Calculated properties

r2SCAN ΔSCF predicts that an O atom (neighbours Ga at 1.94 Å (which has 4 O), In at 2.07 Å (5 O), In at 2.24 Å (5 O), In at 2.39 Å (6 O); 2.27 Å from the defect) at an O vacancy holding one H (charge +1; as H on metal; the missing O was bonded to 2 In and 1 Ga; nearest metals Ga at 1.6 Å, In at 2.2 Å, In at 2.6 Å, In at 3.2 Å and In at 3.6 Å) in amorphous In-Ga-Zn oxide (In:Ga:Zn = 3:1:1) (remark: not checked against measurements; a learned potential made the glass; without the cell's charged background, about 0.2 eV higher per unit of positive charge) has a core-level O 1s binding-energy shift (relative to its element's mean in the defect-free film) of 0.81 eV.